Calculated properties

Calculations on the (101) facet of CGa2V6 (space group No. 139) (17.6-Å-thick slab) with PBEsol yield an E_surf of 2.55 J/m^2.